Computed values

r²SCAN+rVV10 shifted to the HSE06 gap predicts that ZnNa2GeBr6 (R3) has an ordinary refractive index at 589 nm of 1.99 and a refractive index n_c at 589 nm of 1.89.

r²SCAN shifted to the HSE06 gap predicts that CuCo2FeCr8S16 (R3m) has an ordinary refractive index at 589 nm of 3.05 and a refractive index n_c at 589 nm of 3.47.

r²SCAN shifted to the HSE06 gap+SOC gives Bi2ZnSr2 (Pbcm) a refractive index along the a axis at 589 nm of 4.30, a refractive index n_b at 589 nm of 3.95 and a refractive index n_c at 589 nm of 3.71.

r²SCAN shifted to the HSE06 gap gives W2ZrBa2N6 (R-3m) an ordinary refractive index at 589 nm of 2.85 and a refractive index n_c at 589 nm of 2.63.

r²SCAN+rVV10 shifted to the HSE06 gap predicts that AlScSe3 (Ama2) has a refractive index along the a axis at 589 nm of 2.76, a refractive index n_b at 589 nm of 2.55 and a refractive index n_c at 589 nm of 2.74.

r²SCAN shifted to the HSE06 gap predicts that HgRbF4 (C2/c) has a refractive index n_b at 589 nm of 1.70, a n(589 nm) at 7° from c of 1.73 and a refractive index at 589 nm nearly normal to the bc plane of 1.88.

r²SCAN+U+rVV10 shifted to the HSE06 gap gives Ti2Rb3Cl9 (Cmc2_1) a refractive index along the a axis at 589 nm of 1.82, a refractive index n_b at 589 nm of 1.80 and a refractive index n_c at 589 nm of 1.85.

r²SCAN+U+rVV10 shifted to the HSE06 gap gives TiSrTlBr6 (Cc) a n(589 nm) at 18° from c of 2.06, a 589 nm refractive index along an indicatrix axis inclined at 19° to a of 2.11 and a refractive index n_b at 589 nm of 2.12.